Calculated properties

Within r2SCAN, AlBiS2 in P2/c is found to have an atomic volume of 22.0 Å³/atom.
orthorhombic MgSe2 in No. 58 was studied in PBEsol, where its atomic volume equals 22.8 Å³/atom.